Computed values

Within PW91, a sheet of NbNI is found to have a work function of 3.6 eV.

A two-dimensional structure of AsNbTe4 was studied in RPBE+SOC (remark: doubtful), where its work function equals 4.4 eV.

A sheet of InAsS4 was studied in revPBE, where its work function equals 6.1 eV.

Within r2SCAN+rVV10, a two-dimensional structure of ZrMo2S6 (in the ZrSn2S6 lattice) is found to have a work function of 6.2 eV.

Within DFT-LDA, a two-dimensional structure of ZrTaSe4 (isotropic in-plane strain of +1.6%) is found to have a work function of 5.2 eV.

Within DFT (PBEsol), a two-dimensional structure of BiP (bismuth phosphide) (remark: doubtful) is found to have a work function of 3.8 eV.

A sheet of HfSnS2Se2 (-0.8% biaxial strain in its plane) was studied in DFT (PBEsol), where its work function equals 6.0 eV.

A sheet of TiSnSe4 was studied in PBE+SOC, where its work function equals 5.9 eV.

Within WC+SOC, a two-dimensional structure of TiSnSSe3 (uniaxial strain of +2% parallel to the shortest primitive vector) (remark: doubtful) is found to have a work function of 5.9 eV.

Within DFT (PBEsol), a sheet of WS2 (-0.75% uniaxial strain in its plane, at right angles to a shortest lattice vector) is found to have a work function of 5.7 eV.

A two-dimensional structure of ZnSiTe3 was studied in DFT (PBEsol) (remark: doubtful), where its work function equals 4.8 eV.

A sheet of Ti2SSe3 (-1.5% uniaxial strain in its plane, at right angles to a shortest lattice vector) was studied in DFT-LDA, where its work function equals 5.6 eV.

Within DFT (PBEsol), a two-dimensional structure of Hg3Ga3Se2STe3 (in the In3Ga3Se2STe3 lattice) (remark: doubtful) is found to have a work function of 5.6 eV.

A two-dimensional structure of NbWS4 (isotropic in-plane strain of +2.4%) was studied in DFT (PBE), where its work function equals 6.0 eV.

Within DFT (PBEsol), a two-dimensional structure of SiGeS2Se2 (remark: doubtful) is found to have a work function of 5.4 eV.

Within DFT (PBEsol), a two-dimensional structure of SnCuO2 (uniaxial strain of +1.5% in the sheet plane, transverse to the shortest primitive vector) (remark: doubtful) is found to have a work function of 5.4 eV.